First-principles data

When an aluminum substitutional on silicon (next to 6 Co, 1 Ru and 6 Si) in Co3RuSi4 (No. 146) (dopant: Al, 6.25%) is calculated with PBEsol, the lattice constant a is 6.317 Å, the lattice constant c is 7.845 Å, the mean distance from the doped site to its 13 nearest neighbours is 2.605 Å and the change in volume per atom is 0.546 %.

We ran r²SCAN on an atomically thin sheet of As2Se2S (remark: doubtful: it includes the strain energy of another functional's geometry) and found that its energy of mixing from As2Se3 and As2S3 as such sheets is -3.162 meV/atom.

We ran PBE on Ni2Ge3 (No. 164) and found that its volume is 15.1 Å³ per atom.

When the (11-20) surface plane of TiMnSb2 (No. 164) (8.0 Å thick) is calculated with PBE, the density of states within about 0.2 eV of the Fermi level is 0.711 states/eV per atom, the spin polarisation near the Fermi level is 7.56 % and the largest spin moment on one atom is 3.698 μB.

Experiment gives Ni2Al3 (P-3m1) a = 4.036, c = 4.897 Å (D5_13). We ran PBEsol on delta-Ni2Al3 (No. 164) and found that its lattice constant a is 4.003 Å and its lattice constant c is 4.861 Å.

When the (010) surface plane of WHfN2O2 (No. 7) (15.1 Å thick) is calculated with PBEsol, the mean distance to the nearest neighbour is 1.921 Å, the distance between the film's outermost nuclei is 14.86 Å and the shortest distance between two atoms is 1.766 Å.

We ran MS2 on Ga6PAs5 (P3m1) and found that its computed widest gap near the Fermi level is 1.123 eV and its computed gap between filled and empty levels is 1.123 eV.

We ran HSE06@PBE on the (010) surface plane of Ag2Na3F5 (No. 71) (7.3 Å thick) and found that its ionization potential is 6.66 eV.

We ran PBEsol on the (100) surface plane of ZnCeSbO (No. 129) (4.1 Å thick) and found that its surface energy is 0.72 J/m².

We ran rVV10 on an atomically thin sheet of 3R-niobium disulfide (5-layer slab) (remark: doubtful: the result may have an error that comes from the set-up or the analysis) and found that its cleavage energy is 0.51 J/m².

We ran r²SCAN on the (100) surface plane of ordered W0.6Mo0.4 (No. 12) (19.5 Å thick) and found that its density of states within about 0.2 eV of the Fermi level is 0.631 states/eV per atom.

When a neutral oxygen interstitial in TiSnBa2O6 (No. 225) (cell size N_atoms = 30) is calculated with PBE+U, the computed widest gap near the Fermi level is 2.800 eV and the computed gap between filled and empty levels is 2.800 eV.